DFT results

1. LaCo4B (20-21) (P6/mmm, No. 191): r²SCAN surface formation energy 1.81 J m⁻²
2. KHoO2 (R-3m, No. 166): HSE06 (remark: 4f levels left out) calculated E_gap 5.58 eV
3. Ti2SbTe2 (R-3m, No. 166): r²SCAN+D4 bulk elastic modulus 38 GPa
4. Sr2GdRuO6 (P2_1/c, No. 14), neutral O monovacancy (VO), oxygen-rich environment: r²SCAN ΔEf 4.15 eV
5. KCu2TaSe4 (010) (Ama2, No. 40): r²SCAN ionization potential 4.56 eV
6. magnesium orthogermanate (Mg2GeO4) (P4_122, No. 91): r²SCAN+U formation enthalpy -2.63 eV/atom
7. L10 CoPt, double counting: fixed, kelvin: 600: r²SCAN+DMFT at 600 K with a fixed double counting magnetic-ion share of the DMFT DOS at the gap edge where that share is smaller (0 if gapless or if a wide band sets the gap) 0.00 %
8. Sn7VO16 (C2, No. 5): r²SCANh mean atomic volume 11.5 A^3/atom